{"compound": "Ba2Sb2O5", "space_group": "P21/c", "method": "r²SCAN", "electron mass (at 3° from the normal to the ab plane) [m_e]": 0.41, "electron mass (at 3° from a) [m_e]": 0.78, "electron mass (along b) [m_e]": 0.93}
{"compound": "C7H5KO5S", "space_group": "P-1", "method": "r2SCAN+rVV10", "electron mass (along [1−10]) [m_e]": 3.1, "electron mass (at 12° from [11−1]) [m_e]": 7.6, "electron mass (at 12° from [111]) [m_e]": 14}
{"compound": "RbCuCdO2", "space_group": "P2/c", "method": "r²SCAN", "electron mass (at 2° from a) [m_e]": 0.71, "electron mass (at 2° from the normal to the ab plane) [m_e]": 0.79, "electron mass (along b) [m_e]": 1.7}
{"compound": "Rb2NaRhH6", "space_group": "P-3m1", "method": "r²SCAN", "electron mass (in the ab plane) [m_e]": 1.0, "electron mass (along c) [m_e]": 1.1}